First-principles data

r²SCAN predicts that Ba3Pd4Al2 (space group C2/m, no. 12) has a compression modulus of 45 GPa. r²SCAN gives Sr2TiPt4Sn3 (space group P-4m2, no. 115) a ρ × λ (worst axis) of 142 ×10⁻¹⁶ Ω m². r²SCAN+U gives V2Si2O7 (space group P-1, no. 2) a closest Si–O contact distance of 1.59 Å and a closest V–O contact distance of 1.96 Å. r²SCAN gives Ag5Al7 (space group Pmm2, no. 25) a CIE L* of 91, a CIE 1976 a* coordinate of 0.00, a color parameter b* of 1 and a CIELAB chroma C* of 1. r²SCAN gives YRhPtIn (space group F-43m, no. 216) an imaginary part of the interband dielectric function at 0.5 eV of 23, an imaginary part of the interband dielectric function at 0.75 eV of 17, an imaginary part of the interband dielectric function at 1 eV of 30, an imaginary part of the interband dielectric function at 1.25 eV of 18, an imaginary part of the interband dielectric function at 1.5 eV of 12 and an imaginary part of the interband dielectric function at 2 eV of 9.8. r²SCAN+U predicts that Sr3Fe2TcO9 (space group C2/m, no. 12) has a density of electronic states at εF of 0.20 per eV per atom. r²SCAN+rVV10 gives dirubidium pentasulfide (Rb2S5) (space group P212121, no. 19) a Pugh's ratio B/G of 1.96, a longitudinal wave velocity of 3.12 km/s, a vt of 1.72 km/s, an average speed of sound of 1.92 km/s, a θD of 188 K and a minimum lattice thermal conductivity of 0.40 W/m-K. r²SCAN predicts that Sc4NiRu (space group P4/mmm, no. 123) has a calculated band-gap energy of 0.00 eV. r²SCAN gives BaCuF4 (space group Cmc21, no. 36) a me* along c of 2.5 mₑ. r²SCAN gives Cu2HfGe (space group Cmcm) a bare conduction-electron plasma energy Ep of 3.43 eV, a lowest bare plasma energy over all polarisations of 2.93 eV, a first (lowest) plasmon energy of 16.89 eV, a solar absorptance of an opaque sample of 47 %, a luminous transmittance of a 10 nm thick film of 20 % and a width of the photon-energy range with hyperbolic dispersion of 0.00 eV. HSE06 predicts that Cs2NaAu3F12 (space group R-3, no. 148) has a calculated smallest valence-to-conduction band separation at the same k-point of 4.78 eV, a bandgap calculated with spin–orbit coupling (SOC) of 4.63 eV and a calculated lowest direct energy gap with spin–orbit effects of 4.67 eV. r²SCAN gives BaPt2GeSi (space group P4/nmm, no. 129) a Drude plasma frequency of 4.47 eV, a square root of the mean-square Fermi velocity of 5.69 ×10⁵ m/s, a product of resistivity and mean free path of 14.7 ×10⁻¹⁶ Ω m², a lowest Drude plasma frequency of 2.53 eV, a maximum Drude plasma frequency of 5.17 eV and a ρλ product along the best axis of 10.9 ×10⁻¹⁶ Ω m². r²SCAN gives Ti2FeNiBi2 (space group I-42d, no. 122) a magnetic moment on the titanium atom of -0.61 μ_B, a magnetic moment on the iron atom of 1.53 μ_B and a magnetic moment on the nickel atom of 0.08 μ_B. r²SCAN gives TlCd2InF8 (space group P2/m) an energy separation between the two highest valence bands of 1.91 eV. r²SCAN gives AgHgGe2O6 (space group C2/c, no. 15) a size of the spin moment per silver atom with spin-orbit interaction included of 0.43 μ_B. r²SCAN gives cubic perovskite potassium niobium oxide a Pugh's ratio B/G of 1.56, a longitudinal wave velocity of 8.80 km/s, a vt of 5.17 km/s, an average speed of sound of 5.73 km/s, a θD of 730 K and a minimum lattice thermal conductivity of 2.0 W/m-K. r²SCAN predicts that Sc3Pt4 (space group R-3, no. 148) has a modulus of rigidity (G) of 32.1 GPa, a Young modulus of 89.8 GPa, a Poisson's ratio of 0.40, a theoretical density of 12.4 g/cm³, a bulk modulus B of 145 GPa and a universal anisotropy index (5G_V/GR + KV/KR − 6) of 0.68. HSE06 gives Sr3SbP (space group P21/c) a calculated smallest valence-to-conduction band separation at the same k-point of 1.29 eV, a bandgap calculated with spin–orbit coupling (SOC) of 1.28 eV and a calculated lowest direct energy gap with spin–orbit effects of 1.28 eV. r²SCAN+rVV10 shifted to the HSE06 gap predicts that C10H8N2S2 (space group C2221, no. 20) has an E_onset (direct absorption, α = 1/μm) of 4.58 eV, a calculated E_onset − Eg of 0.05 eV, an E_onset (direct absorption, α = 10/μm) of 4.67 eV, an α_direct at λ = 589 nm of 0.00 per μm and an ideal solar cell efficiency for a 0.5 μm thick absorber with direct absorption only of 0.0 %. r²SCAN shifted to the HSE06 gap gives Na3In3TeS8 (space group R-3m, no. 166) a long-wavelength limit of the optical refractive index n∞ of 2.65, an optical dielectric constant of 7.00, a n(589 nm) of 3.01, a Δn (long-wavelength limit) of 0.219, a Δn at 589 nm of 0.398 and an E_onset (direct absorption, α = 1/μm) of 2.35 eV. r²SCAN + spin-orbit coupling predicts that Ra2LuBiO6 (space group Fm-3m, no. 225) has a valence-band spin splitting of 0.00 meV, a valence-band spin-splitting coefficient α of 0.00 eV Å, a conduction band spin-splitting energy of 0.00 meV and a SOC-induced spin-splitting parameter α (conduction band) of 0.00 eV Å. r²SCAN+rVV10 predicts that the 237Np Mössbauer parameters of RbMgNpTe3 (space group Cmcm, no. 63) has a Np Mössbauer isomer shift with respect to NpAl2 of 25 mm/s. r²SCAN predicts that MgPd3Zn3 (space group R-3m, no. 166) has a cell volume per atom of 15.8 Å³ per atom. r²SCAN+rVV10 gives NaScGa2I6 (space group R3) an E above hull of 91 meV per atom, a cohesive energy of the solid of 2.95 eV atom⁻¹, a theoretical density of 4.32 g/cm³ and an energy of formation including the spin-orbit interaction of -0.926 eV atom⁻¹.